First-principles data

compound & symmetry & system & method & remark & shortest P-Pt interatomic distance [Å] & P offset from the closest perfect-lattice Pt position (a vacancy) [Å] \\
\hline
Pt & Fm-3m & P trapped at a vacancy, P next to 8 Pt & r2SCAN meta-GGA & run without spin, though r2SCAN would give the crystal moments & 2.38 & 0.65 \\